DFT results

LDA gives a neutral Ni-on-Si antisite (site 7 of 8) in Ti6PtNiSi8 in Pm (32-atom cell, from the pure elements) (remark: doubtful: it includes the strain energy of another functional's geometry) an E_form of 0.13 eV.
r2SCAN+rVV10 predicts that a neutral Co vacancy (6-fold site) in HfCoAl in P31m (27-atom cell) has a density of states within about 0.4 eV of the Fermi energy of 0.631 states/eV per atom.
HSE06 gives the neutral point defect S_Se in a sheet of WNbS3Se (36-atom host supercell) (remark: doubtful) a WF of 6.09 eV.
PBEsol predicts that AlTlPo2 in I4/mcm, #140 has a polycrystalline shear modulus in the Voigt-Reuss-Hill approximation of 15.41 GPa, an E_Hill of 39.07 GPa, an elastic constant C11 of 38.44 GPa, an elastic constant C12 of 19.62 GPa, an elastic constant C13 of 19.39 GPa and an elastic constant C33 of 64.78 GPa.
PBEsol predicts that a neutral Pt-on-Sc antisite (15-fold site) in Sc3PtC in Imma (30-atom cell) has a density of states within about 0.4 eV of the Fermi energy of 0.699 states/eV per atom.
MACE-MPA-0 (machine-learned potential) gives the neutral point defect Ag_Zn (site 3 of 3) in Ga3Zn4AgSr2 in P-4m2, #115 (30-atom simulation cell, with respect to the elemental phases) an E_form of 0.16 eV.
WC gives the neutral point defect V_Se (site 1 of 3) in Hg2Cd2Se3Te in P1, #1 (32-atom simulation cell, with respect to the elemental phases) (remark: doubtful: it includes the strain energy of another functional's geometry) an E_form of 3.00 eV.
PBEsol predicts that Rh4YCaGe4 in Cmmm, #65 has a density of states within about 0.4 eV of the Fermi energy of 0.433 states/eV per atom.
OFR2 predicts that the neutral point defect V_In in InAu2PdCo in P3m1, #156 (30-atom simulation cell, with respect to the elemental phases) (remark: doubtful: it includes the strain energy of another functional's geometry) has an E_form of 2.24 eV.
HSE06 gives a neutral Mn vacancy in Rb2NaMnH6 in P-3m1 (60-atom cell) a computed HOMO-LUMO gap of 1.477 eV and a total spin moment per cell of 13 Bohr magnetons.
SG4 predicts that SnZnTi6 in P4/mmm, #123 has a density of states within about 0.4 eV of the Fermi energy of 1.210 states/eV per atom and a ΔH_mix relative to Ti3Sn (Pm-3m) and Ti3Zn (Pm-3m) of -5.868 meV per atom.
r2SCAN+D4 predicts that the (100) facet of Rb2Cs2OAt2 in I4/mmm, #139 (t_film = 8.5 Å) has an E_vac − E_CBM of 1.69 eV.